First-principles data

We ran r²SCAN+rVV10 on a freestanding 2H-phase MoS2 monolayer with one Mo atom replaced by W under 4% in-plane biaxial tension (remark: not checked against measurements) and found that its neutral formation energy with elemental references body-centred cubic tungsten and molybdenum is 0.21 eV.
When one N2 molecule in MgAl2O4 with an amorphous structure (most stable location in one simulation box, center-to-nearest-atom distance in undisturbed glass: 2.23 Å, shortest contact: N···O 2.39 Å) is calculated with PBE0-D3(BJ) on r²SCAN+rVV10 geometries (remark: not checked against measurements; a learned potential made the glass; bonds of the glass change), the energy of solution from the gas phase (negative if energetically favourable) is 1.90 eV.
When an O atom (bonded to 2 Ga and 1 Zn; 3.18 Å from the defect) at an O vacancy (charge +2; the missing O was bonded to 2 Ga and 1 Zn; nearest metals Ga at 2.0 Å, Ga at 2.3 Å, Ga at 2.6 Å, Zn at 2.7 Å and In at 3.4 Å) in a-In–Ga–Zn–O with cation ratio In:Ga:Zn = 1:4:1 is calculated with DFT (r2SCAN) (remark: not checked against measurements; a learned potential made the glass; includes a lasting rearrangement of the glass; without the cell's charged background, about 0.2 eV higher per unit of positive charge; with the core hole its sign may differ), the O 1s XPS binding energy shift (initial-state approximation) referenced to the mean of all O sites in the defect-free film is 0.13 eV and the initial-state contribution to the O 1s binding energy shift, referenced to the same atom with no defect present is 0.20 eV.
When the reaction Br(g) → Br(surface) on Br/Ir(100) with 0.9 Br atoms nm⁻² adsorbed on the originally clean surface (surface area of 1.18 nm² per cell) is calculated with RPBE//r²SCAN+rVV10 (remark: r2SCAN+rVV10 missed its lab check), the ΔEr averaged over coverage from 0 to this value is -2.58 eV.
We ran rev-vdW-DF2 on the SiBr2I2–MoSi2(110) adsorption system (tetragonal substrate, molybdenum/silicon surface termination) (remark: this method missed its lab check on binding energies) and found that its adsorption Gibbs free energy ΔG_ads(T, p) at T = 200 °C and p = 10 Pa, harmonic approximation is -1.62 eV, its adsorption Gibbs free energy ΔG_ads(T, p) at T = 300 °C and p = 10 Pa, harmonic approximation is -1.34 eV and its adsorption Gibbs free energy ΔG_ads(T, p) at T = 400 °C and p = 10 Pa, harmonic approximation is -1.08 eV.
When substitutional Cl (on Si) at the (101) twin interface in Strukturbericht C54 TiSi2 (2.49 solute atoms per nm², axes named a < b < c) is calculated with LAK + Landauer transport (remark: the same calculation in r2SCAN missed its lab check on pure metals' clean boundaries; the solute hardly binds there; the solute's site lies off the boundary plane; may not be converged), the segregation-induced change in GB specific resistance is 0.203 fΩ m², the ASR (area-specific resistance) is 1.17 fΩ m², the mean electron reflection probability is 43.1 % and the specific Landauer conductance (per unit area) is 0.3687 ×10¹⁵ S/m².
When a slab model of the antipolar orthorhombic Pbca Hf0.5Zr0.5O2 (211) surface (free-standing, 5 cation layers) (indexing cell 10.0 × 5.2 × 5.1 Å, alternate-plane Hf/Zr order, substitution per face: 4 × (2 F for one O) per 90 Å²) is calculated with r²SCAN+rVV10 (remark: not checked against measurements), the mean bond length of F bound to 1 cation (at the face with the higher vacuum level) is 1.91 Å, the mean Bader charge of F bound to 1 cation (at the face with the higher vacuum level) is -0.69 e, the mean M–(μ_2-F) bond distance on the face with the higher vacuum energy level is 2.15 angstrom, the ⟨q_Bader⟩ of F bound to 2 cations at the higher-E_vac surface is -0.76 e, the mean M–(μ_3-F) bond distance on the face with the higher vacuum energy level is 2.29 angstrom and the ⟨q_Bader⟩ of F bound to 3 cations at the higher-E_vac surface is -0.80 e.
We ran r²SCAN + T-matrix and Boltzmann transport on P on Se's site in zinc-blende ZnSe [F-43m] (charge -1, no free-carrier scattering, 1e20 defects/cm³) (remark: this method missed its lab check on dopants that give free carriers; the defect's scattering is probably a little low) and found that its avg. phonon-defect scattering rate (ΔIFC only, f = 0.5 THz) is 0.0014 ns⁻¹, its avg. phonon-defect scattering rate (ΔIFC only, f = 1 THz) is 0.052 ns⁻¹, its avg. phonon-defect scattering rate (ΔIFC only, f = 1.5 THz) is 1.3 ns⁻¹, its avg. phonon-defect scattering rate (ΔIFC only, f = 2 THz) is 12 ns⁻¹ and its avg. phonon-defect scattering rate (ΔIFC only, f = 3 THz) is 11 ns⁻¹.